Simulation summary

We ran DFT (r2SCAN) on an In atom (with a share of the trapped electrons; neighbours O at 2.13, 2.16, 2.16 and 2.37 Å; nearest metal Zn at 2.58 Å; 4.56 Å from the defect) at interstitial H (charge -1; as a hydroxyl; nearest metals Ga at 2.5 Å, Ga at 2.5 Å, Zn at 2.6 Å, Zn at 3.0 Å and In at 3.3 Å) in a-InGaZnO<sub>4</sub> (remark: not checked against measurements; a learned potential made the glass; it may ionize in a larger cell; metals trap two of the electrons, and in HSE06 such forms are almost never as stable as charge +1; includes a lasting rearrangement of the glass; without the cell's charged background, about 0.2 eV higher per unit of positive charge; with the core hole its sign may differ) and found that its initial-state In 1s core-level binding energy shift relative to the In average in the defect-free film is -0.26 eV and its initial-state In 1s core-level binding energy shift relative to the same atom in the defect-free structure is -0.86 eV.